First-principles data

We ran ωB97M-V with measured sublimation enthalpies and rev-vdW-DF2's formation energy of the solid on the reaction Ti(C6H6)2(g) + 3 [Al(CH3)2Cl]2(g) + 9/2 H2(g) → Al3Ti(s) + 3 Al(CH3)Cl2(g) + 2 C6H6(g) + 9 CH4(g) (remark: this method missed its lab check) and found that its ΔH(298 K) of reaction is -2.79 eV.
We ran transition-state theory with Eckart tunneling on CCSD(T)//ωB97X-D3(BJ) on the gas-phase reaction HN(CH3)2 + cyclo[OSiH2OSiH2OSiH2] → CH3N(CH3)SiH2OSiH2OSiH2OH (second reactant: a molecular model of a siloxane ring of three Si; surface modeled: silica) (remark: not checked against measurements) and found that its log10(k∞/cm³ molecule⁻¹ s⁻¹) at 100 °C is -26.8, its log10(k∞/cm³ molecule⁻¹ s⁻¹) at 200 °C is -24.2, its log10(k∞/cm³ molecule⁻¹ s⁻¹) at 300 °C is -22.4 and its log10(k∞/cm³ molecule⁻¹ s⁻¹) at 400 °C is -21.2.
When the reaction MoO2(acac)2 → C10H13MoO6* + H* (by C-H scission; MoO2(acac)2 = bis(acetylacetonato)dioxomolybdenum) at a full inhibitor layer of aniline (bound by aniline → C6H6N* + ½ H2; 2.6 per nm²), less one molecule per cell, on clean molybdenum (110) surface (surface cell area 1.54 nm², p = 10 Pa) is calculated with transition-state theory on rev-vdW-DF2//r2SCAN+rVV10 (remark: not checked against measurements; assumes that the H is carried off; its electronic state is in doubt; with estimated vibrations), the log10 of the site-normalized net reaction rate in s⁻¹ at 150 °C, with competing channels neglected is 0.5, the log10 of the site-normalized net reaction rate in s⁻¹ at 250 °C, with competing channels neglected is 2.9 and the log10 of the site-normalized net reaction rate in s⁻¹ at 350 °C, with competing channels neglected is 3.9.
When W(C₂H₅)F₃* → W(C₂H₅)F₂* + F* on W(110) is calculated with rev-vdW-DF2 (remark: this method missed its lab check), the activation energy (Ea) relative to the adsorbed reactant state is 0.72 eV.
We ran scalar-relativistic Hartree-Fock on the As–Lu pair (neutral atoms, isolated) (lowest-energy state found, with respect to the isolated atoms) (remark: not checked against measurements) and found that its interaction energy ΔE_int at 0.8 Å is 476.0 eV, its interaction energy ΔE_int at 0.9 Å is 293.1 eV, its interaction energy ΔE_int at 1 Å is 186.0 eV, its interaction energy ΔE_int at 1.1 Å is 119.6 eV, its interaction energy ΔE_int at 1.2 Å is 77.84 eV and its interaction energy ΔE_int at 1.3 Å is 51.39 eV.
When Ti(N(CH3)2)N adsorbed on N/Ti-terminated TiN(100) is calculated with RPBE//rev-vdW-DF2 (remark: the same calculation in rev-vdW-DF2 missed its lab check), the formation energy taking Ti(s), CH₄(g), NH₃(g) and H₂(g) as the reference states is 2.63 eV.
We ran r2SCAN on Na_Zn at the (111) intrinsic stacking fault in zinc selenide (ZnSe) (No. 216) (defect charge of -1) and found that its Q_Bader(Na), site nearest the fault plane is 0.82 e, its nearest-neighbor distance of Na on the site nearest the fault plane is 2.672 angstrom, its Bader charge on Na in the bulk-like region far from the fault is 0.82 e and its Na nearest-neighbour distance far from the fault plane is 2.664 angstrom.
We ran r2SCAN with a full core hole on an O atom (neighbours Ga at 1.80 Å (which has 4 O), Zn at 1.95 Å (4 O), Ga at 1.95 Å (5 O)) in underdense amorphous InGaZnO₄ of density 5.24 g/cm³ (pristine, quenched model 2, 1 eV broadening, energies calibrated against the measured ZnO peak) (remark: such values missed their lab check; a learned potential made the glass) and found that its oxygen K-edge XAS onset (0.25 Mb cross-section threshold) is 532.41 eV, its O K-edge XAS centroid (528–548 eV) is 538.50 eV and its X-ray energy at which the O K-edge absorption has its only peak is 535.1 eV.
When a shorted capacitor of polar (Pca21) Hf0.5Zr0.5O2 (111) between Ru(0001) electrodes (6 cation planes thick, ordered alloy, hcp Ru strained to fit the film, abrupt single-domain model, polarization counted from cubic fluorite, with 1/2 F added for each outermost cation at its top interface, polarized toward the top interface) is calculated with r2SCAN+rVV10 (remark: the same calculation in HSE06 missed its lab check), the n-type SBH (polarization away from the interface) is 1.89 eV, the conduction-band offset from the electrode Fermi level (P toward the interface) is 2.14 eV, the hole barrier height for polarization directed away from the interface is 2.75 eV and the p-type SBH (polarization into the interface) is 2.49 eV.
When a Zn atom (bonded to 4 O at 1.97 to 2.05 Å; 6.0 Å into the amorphous InGaZnO4 from the interface) in a stack of bilayer of a-SiO₂ on top of a-InGaZnO₄ is calculated with PBEsol ΔSCF on HSE06 geometries (remark: atoms' shifts narrowly missed their lab check; one small model of the interface), the EB − ⟨EB⟩ for Zn 2p (average taken inside the amorphous InGaZnO₄) is -0.18 eV, the Zn 2p binding-energy shift in the initial-state approximation, referenced to the mean line inside the amorphous InGaZnO₄ layer is -0.18 eV and the final-state contribution to the Zn 2p core-level shift relative to the mean line inside the amorphous InGaZnO₄ is 0.00 eV.
We ran transition-state theory on r2SCAN+rVV10 on the reaction N-H* + Hf(MeCp)2Me(OMe) → N-Hf(MeCp)2Me* + MeOH (Hf(MeCp)2Me(OMe) = methoxo(methyl)bis(methylcyclopentadienyl)hafnium) at a full inhibitor layer of acetic acid (bound by AcOH + NH2* → C2H3O2* + NH3; 4.3 per nm²), less one molecule per cell, on amorphous Si₃N₄ with 4.3×10¹⁴ cm⁻² NH₂ and 4.3×10¹⁴ cm⁻² NH (surface cell area 1.16 nm², p = 10 Pa) (remark: not checked against measurements; a spectator ligand has slipped on or left its metal; its edge-sharing tetrahedra may be unusually reactive; one patch of a glass that a learned potential made; the slab has a lower form; with estimated vibrations) and found that its log10 of the pre-exponential factor for the reaction from the adsorbed state in s⁻¹ at 250 °C is 9.8 and its decadic logarithm of the rate coefficient in s⁻¹ for reaction out of the adsorbed state at 250 °C is -13.2.
We ran binary-encounter-Bethe (BEB) theory on Hartree-Fock orbitals with an ωB97M-V threshold on gaseous ZrCl4(py) (name: tetrachloro(pyridine)zirconium) (remark: not checked against measurements; Hartree-Fock's electronic state may differ from DFT's) and found that its total ionization cross section at an incident electron energy of 12 eV is 0.259 Å², its total ionization cross section at an incident electron energy of 15 eV is 2.97 Å², its total ionization cross section at an incident electron energy of 20 eV is 9.06 Å², its total ionization cross section at an incident electron energy of 30 eV is 17.6 Å², its total ionization cross section at an incident electron energy of 50 eV is 24.9 Å² and its total ionization cross section at an incident electron energy of 70 eV is 26.6 Å².
When gaseous CoI is calculated with ωB97M-V//PBE0-D3(BJ) (remark: spin-orbit coupling is treated only roughly), the triplet → BS singlet spin-state energy ΔE is 75.6 kJ mol⁻¹.
We ran r2SCAN on monoclinic P21/c Hf₀.₂₅Zr₀.₇₅O₂ with 3.12% cation-site Ca doping and 1.56% of O sites vacant for charge compensation (cell and ions relaxed to zero stress, single Zr₂₄Hf₇CaO₆₃ SQS cell) (remark: not checked against measurements) and found that its computed band-gap energy (counting any defect levels) is 4.13 eV.
When the reaction [C5H5N]H* + HfCl4 → [C5H5N]HfCl3* + HCl at a full inhibitor layer of pyridine (bound by pyridine + H* → C5H6N*; 1.4 per nm²) on a-TiO₂ with an OH site density of 4.1 sites/nm² (surface cell area 1.46 nm², p = 10 Pa) is calculated with transition-state theory on r2SCAN+rVV10 (remark: not checked against measurements; a lower path may exist; an unconfirmed saddle; one patch of a glass that a learned potential made; the reference layer relaxed to a lower form; with estimated vibrations), the log10 of the site-normalized net reaction rate in s⁻¹ at 150 °C, with competing channels neglected is -5.6, the log10 of the site-normalized net reaction rate in s⁻¹ at 250 °C, with competing channels neglected is -2.0 and the log10 of the site-normalized net reaction rate in s⁻¹ at 350 °C, with competing channels neglected is -0.2.
We ran PBE0-D3(BJ)//ωB97X-D3(BJ) on dissociative electron ionisation of isolated RuH₂(PF₃)₃ (products: RuH₂(PF₃)₂, PF₃⁺, 2 e⁻) (remark: not checked against measurements) and found that its reaction threshold energy from thermochemistry at 0 K is 13.07 eV.